Computed values

r2SCAN meta-GGA run on DyPmO2Se in P2_1/m finished: b-axis hole effective mass = 0.35 m_0, mh* at 6° from [101] = 2.4 m_0, mh* at 4° from [10−1] = 12 m_0
r2SCAN meta-GGA run on lithium tantalum selenide (LiTaSe3) in C2 finished: computed lowest direct bandgap including spin-orbit interaction = 0.71 eV
r²SCAN+rVV10 run on C14H14Cu2I2N4 in P-1 finished: elastic stiffness constant C45 = -0.8 GPa, elastic stiffness constant C46 = 0.2 GPa, elastic stiffness constant C56 = -1.2 GPa
r2SCAN meta-GGA run on YCr4Al8 intermetallic in I4/mmm finished: bulk modulus B0 = 97 GPa